First-principles data

Q: What does r²SCAN+rVV10 shifted to the HSE06 gap give for monoclinic Ca2(CN2)I2 (C2/m, No. 12)?
A: The direct optical absorption onset E_onset at 1 μm⁻¹ is 5.10 eV, the calculated absorption onset energy minus bandgap is 0.16 eV, the direct optical absorption onset E_onset at 10 μm⁻¹ is 5.65 eV, the direct optical absorption coefficient α at λ = 589 nm is 0.00 per μm and the ideal solar cell efficiency η (thickness L = 0.5 μm, direct absorption) is 0.0 %.

Q: What does r²SCAN+rVV10 give for monoclinic Rb2PuTe3 (C2/m, No. 12)?
A: The cell volume per atom is 40.3 Å3/atom.